Computed values

Compound  Symmetry  System  Functional  Remark  Result
Pmn21-HfO₂ (polar orthorhombic) as a freestanding (011) slab 4 cation layers thick  -  Miller indices based on a 3.4 × 5.1 × 3.8 Å unit cell, unpassivated, surfaces named according to the polarization before relaxation  PBEsol on r²SCAN+rVV10 geometries  not checked against measurements  parent-crystal ΔE vs. bulk monoclinic (P21/c) 115.1 meV per cation
InGaZnO₄  No. 10  Sn–vacancy defect pair (Sn_In–V_Zn), Ga and Zn ordered in rows, charge 0, spin 1/2, on the In site with 6 O at a mean 2.19 Å, about C1 symmetry, nucleus: O with 2 Ga at 1.87 to 2.17 Å and 2 Zn at 2.00 to 2.02 Å, 2.53 Å from the atom with the most spin  r²SCAN on HSE06 geometries  this charge is never the stable one; in a test radical the isotropic part was over 25% off the all-electron value  isotropic part of the ¹⁷O hyperfine tensor -13.8 MHz; uniaxial hyperfine constant b of the oxygen-17 nucleus (A∥ = a + 2b) -16.6 MHz
Ir  No. 225  under equibiaxial tensile strain in the (100) plane, relaxed along the normal  RPBE  -  mean in-plane Cauchy stress at a biaxial strain of 0.8% 4.65 GPa; mean in-plane Cauchy stress at a biaxial strain of 2% 11.0 GPa; mean in-plane Cauchy stress at a biaxial strain of 4% 19.7 GPa; mean in-plane Cauchy stress at a biaxial strain of 6% 26.3 GPa
solid Gd(iPr-guan)3  -  molecular crystal, SG P-1, 2 f.u./primitive cell  rev-vdW-DF2  this method missed its lab check on differences between like compounds; melting and decomposition are ignored; this method overstates metal-organics' vapor pressures, on average over tenfold; this functional's sublimation energies depend on the pseudopotentials  log10(p_vap/Pa) at 25 °C -7.2; log10(p_vap/Pa) at 150 °C 0.4; log10(p_vap/Pa) at 200 °C 2.3; log10(p_vap/Pa) at 250 °C 3.9; T_subl at p_sat = 1 Torr 467 K